DFT results

[HSE06] hexagonal CuYGe in #186: lowest optical phonon at the zone centre (negative if imaginary) = 80.19 cm⁻¹
[HSE06] ScIrCoAl in F-43m: lowest optical phonon at the zone centre (negative if imaginary) = 209.3 cm⁻¹